Simulation summary

Calculations on the etch step (*Si)2(*SiF)SnF + HF(g) → (*Si)2SnF2 + *SiHF (HF breaking the Sn-Si dimer bond; Sn in place of the reacting Si atom) on fluorine-passivated Si(100)-2×1 surface with one fluorine atom on each dimer atom (1.18 nm² surface cell) with transition-state theory on HSE06-D3(BJ)//r2SCAN+rVV10 (remark: r2SCAN+rVV10 missed its lab check on barriers) yield a log10 of the rate of crossing the barrier in s⁻¹ (from the gas at 1 Torr, per free site, 25 °C) of -13.0, a log10 of the rate of crossing the barrier in s⁻¹ (from the gas at 1 Torr, per free site, 250 °C) of -6.2, a log10 of the rate of crossing the barrier in s⁻¹ (from the gas at 1 Torr, per free site, 600 °C) of -2.5, a log10 of the rate constant of crossing the barrier in s⁻¹ (from the adsorbed state, 25 °C) of -6.9 and a log10 of the rate constant of crossing the barrier in s⁻¹ (from the adsorbed state, 250 °C) of 1.4.
Calculations on the reaction O-H* + InMe3 → O-InMe2* + CH4 (first ligand exchange) on α-cristobalite SiO2(101) with 4.9 single silanols per nm² (1.63 nm² cell) with transition-state theory on HSE06-D3(BJ)//r2SCAN+rVV10 (remark: r2SCAN+rVV10 missed its lab check on barriers) yield a log10 of the rate of crossing the barrier in s⁻¹ (from the gas at 1 Torr, per free site, 100 °C) of 3.1, a log10 of the rate of crossing the barrier in s⁻¹ (from the gas at 1 Torr, per free site, 200 °C) of 2.4, a log10 of the rate of crossing the barrier in s⁻¹ (from the gas at 1 Torr, per free site, 300 °C) of 1.9, a log10 of the rate of crossing the barrier in s⁻¹ (from the gas at 1 Torr, per free site, 400 °C) of 1.6, a log10 of the rate constant of crossing the barrier in s⁻¹ (from the adsorbed state, 100 °C) of 4.2 and a log10 of the rate constant of crossing the barrier in s⁻¹ (from the adsorbed state, 200 °C) of 5.8.